Simulation summary

| crystal | symmetry | case | functional | result |
|---|---|---|---|---|
| KB₃S₅ | P1 | -1.2% strain applied along the [010] axis | r²SCAN+D3(BJ) | strain energy per atom 1.702 meV per atom; uniaxial normal stress (compression negative) -1.965 GPa |
| BN | P6̄m2 | +1% strain applied along the [0001] axis | GFN1-xTB (tight binding) | strain energy per atom 0.031 meV per atom; uniaxial normal stress (compression negative) 0.101 GPa |
| Ac₄Se₃STe₂ | Cm | +0.5% strain applied along the [010] axis | PBEsol | strain energy per atom 0.112 meV per atom; uniaxial normal stress (compression negative) 0.213 GPa |
| InTaO₄ | Cmmm | +3% shear deformation between [010] and [100] | PET-OMat-S (machine-learned potential) | strain energy per atom 1.047 meV per atom; shear stress 0.938 GPa |